MoTi3N4 in Pm-3m, cubic by r2SCAN -> lattice mismatch strain on GaN(0001) (best symmetry-preserving match) 5.8 %, minimal coincident interface area (MCIA) with GaN(0001) at 2% tolerance 132 Å², misfit strain for the best simple symmetry-preserving match to GaN(0001) 5.8 %, strain ε at the optimal simple lattice match with GaN(0001) 5.8 %
NaOCN in R3m, rhombohedral by r2SCAN -> lattice mismatch strain on GaN(0001) (best symmetry-preserving match) 2.7 %, minimal coincident interface area (MCIA) with GaN(0001) at 2% tolerance 79 Å², misfit strain for the best simple symmetry-preserving match to GaN(0001) 11.1 %, strain ε at the optimal simple lattice match with GaN(0001) 11.1 %